crystal & space group & method & result \\
\hline
monoclinic LiAcNbN$_{3}$ & C2/c, monoclinic & r2SCAN & electrons per atom (filled shells, Ac 6d) 1.3; band centre from the valence band top (filled shells, Ac 6d) -2.55 eV; electrons per atom (filled shells, Ac 5f) 0.4; band centre from the valence band top (filled shells, Ac 5f) -1.97 eV; electrons per atom (filled shells, Nb 4d) 2.9; band centre from the valence band top (filled shells, Nb 4d) -3.39 eV \\
Ba3Sc2PuO9 & P-3m1 & r2SCAN+U & site moments (Pu) 2.10 μB \\
tetragonal TiVMoRh & P4mm, tetragonal & r2SCAN & width of hyperbolic range 0.00 eV; mean interband ε2 from 800 to 2500 nm 64 \\
tetragonal La$_{8}$Ir$_{5}$Cu & I$\bar{4}$, tetragonal & r2SCAN & elastic constant (C16) -0.4 GPa \\